Computed values

HSE06 band edges on the r2SCAN+rVV10 line-up predicts that a polar orthorhombic Hf$_{0.5}$Zr$_{0.5}$O$_2$(001) thin film (space group Pca2_1) with cobalt-terminated CoSi$_2$(001) top and bottom electrodes shorted together (film: 8 cation layers of ordered alloy, electrodes: fluorite-type CoSi$_2$ strained to film, model: abrupt and single-domain, polarization reference: cubic fluorite) (remark: this method missed its lab check; the electrode is strained by up to 5.1%) has a hole Schottky barrier height with polarization pointing toward the interface of 2.34 eV.